First-principles data

* filled Re3B-type V3PN: r2SCAN meta-GGA single-crystal elastic constant C11 384 GPa, single-crystal elastic constant C12 181 GPa, single-crystal elastic constant C13 171 GPa, single-crystal elastic constant C22 312 GPa, single-crystal elastic constant C23 184 GPa, single-crystal elastic constant C33 500 GPa
* triclinic Sr12Mn6O23 in #2: r2SCAN+U single-crystal elastic constant C11 239 GPa, single-crystal elastic constant C12 74.7 GPa, single-crystal elastic constant C13 70.8 GPa, single-crystal elastic constant C22 224 GPa, single-crystal elastic constant C23 81.5 GPa, single-crystal elastic constant C33 219 GPa